{"compound": "α-quartz SiO2", "space_group": "P3221", "system": "F at an interstitial site next to H at an interstitial site (F_i–H_i), charge +1, spin 1/2, about C1 symmetry, nucleus: O with 2 Si at 1.69 to 1.81 Å, with the most spin", "method": "PBEsol on HSE06 geometries", "remark": "HSE06, which gave the structure, may spread the hole too far", "a_iso(¹⁷O) [MHz]": -26.6, "anisotropic ¹⁷O hyperfine coupling constant b (A∥ = a + 2b) [MHz]": -97.4, "¹⁷O nuclear quadrupole coupling e²Qq/h [MHz]": -8.45, "Voronoi spin population of the atom [electrons]": 0.613}
{"compound": "monoclinic HfO2", "system": "Ti substituting for Hf (TiHf), charge +1, spin 1/2, about C1 symmetry, nucleus: O with 3 Hf at 2.03 to 2.18 Å, 2.76 Å from the atom with the most spin", "method": "HSE06", "a_iso(¹⁷O) [MHz]": -7.25, "anisotropic ¹⁷O hyperfine coupling constant b (A∥ = a + 2b) [MHz]": -6.94, "Voronoi spin population of the atom [electrons]": 0.038, "s-projected spin magnetization within the atom's PAW sphere [electrons]": 0.001, "p contribution to the site's PAW-sphere spin magnetisation [electrons]": 0.036}